{"formula": "CdAs2", "sg": "I4_122", "case": "(001) in-plane biaxial strain of -1%", "xc": "DFT (PBEsol)", "remark": "doubtful: the gap is so narrow that the bands may be crossed or inverted", "computed lowest direct band-gap energy E_dir [eV]": 0.771}
{"formula": "AtCl3", "sg": "Cmc2_1", "case": "shear strain of +1.8% between the [100] and [001] directions", "xc": "SG4", "computed lowest direct band-gap energy E_dir [eV]": 1.262}
{"formula": "rhombohedral LaAlO3", "case": "+2.4% equibiaxial strain in (10-10), other strain components zero", "xc": "HSE06 hybrid DFT", "computed lowest direct band-gap energy E_dir [eV]": 5.262, "expt.": "unstrained LaAlO3 (perovskite, R-3c): band gap 5.6 eV"}
{"formula": "CaY2SnO6", "sg": "R3", "case": "(10-10) in-plane biaxial strain of +1.5%", "xc": "HSE06 hybrid DFT", "computed lowest direct band-gap energy E_dir [eV]": 5.371, "energy relative to the unstrained structure [meV atom⁻¹]": 4.160, "average in-plane normal stress (+ tensile, − compressive) [GPa]": 3.182}
{"formula": "GaAl3As3Sb", "sg": "Cm", "case": "-1% biaxial strain in the (100) plane", "xc": "HSE06 hybrid DFT", "computed lowest direct band-gap energy E_dir [eV]": 1.607, "energy relative to the unstrained structure [meV atom⁻¹]": 2.446, "average in-plane normal stress (+ tensile, − compressive) [GPa]": -1.631}
{"formula": "LaAuSe2", "sg": "Pnnm", "case": "-3% biaxial strain in the (010) plane", "xc": "MN15", "computed lowest direct band-gap energy E_dir [eV]": 3.538}
{"formula": "Cd3Hg2S3Se2", "sg": "R3m", "xc": "HSE06 hybrid DFT", "computed lowest direct band-gap energy E_dir [eV]": 0.798}
{"formula": "RbTlCuAuI4", "sg": "C2", "xc": "WC", "computed lowest direct band-gap energy E_dir [eV]": 2.543}
{"formula": "MgBeGe2P4", "sg": "I-4", "xc": "HSE06 hybrid DFT", "computed lowest direct band-gap energy E_dir [eV]": 2.018}
{"formula": "NaHS", "sg": "I4/m", "case": "+1.2% biaxial strain in the (001) plane", "xc": "GW (G0W0@r²SCAN)", "computed lowest direct band-gap energy E_dir [eV]": 5.067}
{"formula": "GaAl3AsSb3", "sg": "Amm2", "case": "under an applied pressure of 2 GPa", "xc": "r²SCAN+D3(BJ)", "computed lowest direct band-gap energy E_dir [eV]": 0.272}
{"formula": "CsNa2YCl6", "sg": "R3", "xc": "r²SCAN+D3(BJ)-ATM", "computed lowest direct band-gap energy E_dir [eV]": 5.754}